DFT results

At the r2SCAN level, the (0 0 1) monoclinic Ni₂BaS₄ surface (space group #11) (BaS termination above BaS, from the bulk band edges) shows an electron affinity χ of 3.5 eV. At the r2SCAN level, the (0 0 1) monoclinic PrSc₃B₄O₁₂ surface (space group #15) (O termination above O and B, from the bulk band edges) (remark: 4f levels left out) shows an electron affinity χ of 2.1 eV.